DFT results

According to band alignment in G0W0 (on r2SCAN's bands), Rb₄NaY₂TaO₈(0 0 1) surface [Cmce, No. 64] has an ionisation energy by G0W0 at the most stable face of 2.64 eV and an electron affinity by G0W0 of -2.78 eV.
At the band alignment in G0W0 (on r2SCAN's bands) level, the (010) surface of MgB7 [Imma] (remark: from the mean of two faces 0.5 eV apart) shows an ionisation energy by G0W0 at the most stable face of 5.29 eV and an electron affinity by G0W0 of 3.02 eV.
At the band alignment in G0W0 (on r2SCAN's bands) level, the (010) surface of CsLaMgTe3 [Cmcm] shows an ionisation energy by G0W0 at the most stable face of 4.44 eV and an electron affinity by G0W0 of 1.35 eV.
At the band alignment in G0W0 (on r2SCAN's bands) level, a (0 0 1)-oriented surface of rubidium calcium zirconium oxide Rb₂CaZrO₄ [Pbcm, No. 57] shows an ionisation energy by G0W0 at the most stable face of 2.82 eV and an electron affinity by G0W0 of -3.48 eV.
At the band alignment in G0W0 (on r2SCAN's bands) level, Ac₂SiO₄Te(0 1 0) surface [Pbcm, No. 57] shows an ionisation energy by G0W0 at the most stable face of 6.07 eV and an electron affinity by G0W0 of 1.87 eV.
According to band alignment in G0W0 (on r2SCAN's bands), the (01-11) surface of KNa2In(PO4)2 [P-3] (remark: about 1.2 eV more on a face of like energy; a learned potential puts a cut that couldn't be used 0.07 J/m² lower) has an ionisation energy by G0W0 at the most stable face of 7.80 eV and an electron affinity by G0W0 at the most stable face of 0.54 eV.
According to band alignment in G0W0 (on r2SCAN's bands), calcium ferrite-type CaAl₂O₄(0 0 1) surface (remark: about 2.4 eV less on a face of like energy) has an ionisation energy by G0W0 at the most stable face of 8.67 eV and an electron affinity by G0W0 at the most stable face of 0.29 eV.
According to band alignment in G0W0 (on r2SCAN's bands), a (10-14)-oriented surface of potassium scandium oxide KScO₂ [R-3m, No. 166] has an ionisation energy by G0W0 at the most stable face of 5.59 eV and an electron affinity by G0W0 of -0.72 eV.
According to band alignment in G0W0 (on r2SCAN's bands), KNaGa₂Ti₄O₁₂(0 0 1) surface [P2₁/m, No. 11] has an ionisation energy by G0W0 at the most stable face of 6.16 eV and an electron affinity by G0W0 at the most stable face of 0.80 eV.
According to band alignment in G0W0 (on r2SCAN's bands), HgGaS₂Cl(0 1 0) surface [Pca2₁, No. 29] has an ionisation energy by G0W0 at the most stable face of 8.66 eV and an electron affinity by G0W0 of 5.51 eV.
According to band alignment in G0W0 (on r2SCAN's bands), a (1 1 0)-oriented surface of potassium sodium yttrium fluoride K₂NaYF₆ [P2₁/c, No. 14] (remark: about 1.7 eV more on a face of like energy) has an ionisation energy by G0W0 at the most stable face of 10.60 eV and an electron affinity by G0W0 at the most stable face of -1.00 eV.
According to band alignment in G0W0 (on r2SCAN's bands), a (0 0 1)-oriented surface of potassium sodium barium oxide KNa₃Ba₂O₄ [P2₁/m, No. 11] has an ionisation energy by G0W0 at the most stable face of 3.25 eV and an electron affinity by G0W0 of -1.45 eV.